compound, symmetry, system, functional, remark, result
SrLi4Ge3, P4/mmm, -, r²SCAN, -, density 3.295 g/cm³; ⟨dNN⟩ 2.660 Å; length of lattice vector a 4.399 Å; c-axis lattice parameter 8.680 Å; mean Li-site bond distance (CN = 5) 2.759 Å
tetragonal GdPd2Si2, "I4/mmm, #139", -3% uniaxial deformation along [001], r²SCAN, -, electronic DOS in a window of about ±0.2 eV centered on the Fermi energy 0.425 states/eV per atom; spin polarization around the Fermi energy -8.96 %; maximum atom-resolved spin moment 6.821 μ_B; total energy per atom referenced to zero strain 5.842 meV atom⁻¹; applied uniaxial stress (σ > 0 for tension) -3.723 GPa
orthorhombic Gd2YMn4Sn4, "Immm, #71", -, PBEsol+DMFT, not the ground state, largest screened d-shell local moment in the paramagnetic phase 3.343 μ_B; largest instantaneous d-shell magnetic moment 3.525 μ_B
tetragonal Fe6AlSi, "P4/mmm, #123", -, r²SCAN, -, c13 145.7 GPa; c33 205.1 GPa; c44 128.5 GPa; maximum atom-resolved spin moment 2.621 μ_B; ν_VRH 0.313
rhombohedral BiAsS3, "R3m, #160", -, HSE06+D3, -, density 5.444 g/cm³; ⟨dNN⟩ 2.618 Å; length of lattice vector a 3.787 Å; c-axis lattice parameter 28.00 Å; average distance from the S site to its first coordination shell 2.708 Å
hexagonal Ti4InP3, "P63/mmc, #194", -, HSE, -, calculated band gap 0.0 eV
monoclinic MnPtSi2, "P21, #4", treated as non-magnetic, r²SCAN, -, electronic DOS in a window of about ±0.2 eV centered on the Fermi energy 0.791 states/eV per atom
monoclinic C4Se6, "P21/c, #14", -, HSE06+D3(BJ), doubtful: it includes the strain energy of another functional's geometry, ΔEf 0.6 eV atom⁻¹
monoclinic C4H2N4S4, "C2/c, #15", at 4.5 gigapascals, vdW-DF3-opt1, -, calculated minimum direct energy gap 2.931 eV
tetragonal FrRb2SbTe4, "I-42m, #121", -, PET-MAD-S 1.6 (machine-learned potential), -, atomic volume 46 A^3/atom
LiGaGeSe4, I-4, -, HSE, -, electron effective mass m* 0.60 mₑ
rhombohedral Ni2AuAl4, "R-3m, #166", -, MACE-MPA-0 (machine-learned potential), -, GH 34.66 GPa; E_VRH 93.38 GPa; c11 127.9 GPa; c12 81.08 GPa; c13 77.10 GPa; c33 205.4 GPa
monoclinic Ba2SOCl2, "C2, #5", -, LDA, -, calculated minimum direct energy gap 1.972 eV
orthorhombic CoPd2, "Cmcm, #63", "two-up, two-down spin sequence", r²SCAN, -, magnetization M 0.0 μB/atom
orthorhombic BaMgLa2O5, "Immm, #71", -, TASK, doubtful, hole eff. mass (directional harmonic avg.) 2.045 mₑ
LiGaCl4, I-4, -, GGA-PBEsol, -, calculated minimum direct energy gap 4.567 eV